Computed values

Within MACE-MPA-0 (machine-learned potential), κ-AlFe3C (Pm-3m, No. 221) is found to have an E_f of -0.2 eV/atom.
PbSnTi2O6 (P4/mmm) was studied in MACE-MPA-0 (machine-learned potential), where its E_f equals -2.4 eV/atom.
Within rev-vdW-DF2, ZnGeO2 (Cmc21, No. 36) is found to have an E_f of -1.3 eV/atom.
PbNbBa2O6 (P4/mmm, No. 123) was studied in LAK (remark: doubtful: it includes the strain energy of another functional's geometry), where its E_f equals -2.6 eV/atom.
TaWV2 (Fm-3m, No. 225) was studied in DFT-PBE, where its E_f equals 0.0 eV/atom.
TiZrBa2O6 (P4/mmm, No. 123) was studied in DFT-PBEsol, where its E_f equals -3.3 eV/atom.
Fe10V2Tm (Immm, No. 71) was studied in DFT-PBE, where its E_f equals -0.1 eV/atom.
ordered Nb0.25Ta0.75Si (Pmm2, No. 25) was studied in DFT (LDA), where its E_f equals -0.4 eV/atom.
InB5N6 (P-6m2) was studied in PET-OMAD-S (machine-learned potential) (remark: doubtful: it includes the strain energy of another functional's geometry), where its E_f equals 0.4 eV/atom.
Within MACE-MPA-0 (machine-learned potential), Nb6TaN7 (R-3, No. 148) is found to have an E_f of -1.0 eV/atom.
Within DFT-PBE, GaLu2P3 (P-6m2, No. 187) (remark: doubtful: it includes the strain energy of another functional's geometry) is found to have an E_f of -0.8 eV/atom.
Al2Zr4CN (P-31m, No. 162) was studied in WC (remark: doubtful: it includes the strain energy of another functional's geometry), where its E_f equals -1.0 eV/atom.